tetragonal BaPb$_3$Se$_3$S in #139 was studied in HSE06, where its calculated VBM–CBM gap equals 1.40 eV.
trigonal Ba$_6$Pt$_2$Au in #162 was studied in HSE06, where its calculated VBM–CBM gap equals 0.00 eV.
Within HISS, the orthorhombic CoGa$_2$(001) surface in #63 (22.4 Å thin film) is found to have a calculated VBM–CBM gap of 0.00 eV.
tetragonal BaAuIn$_3$ in #107 was studied in HSE06, where its calculated VBM–CBM gap equals 0.00 eV.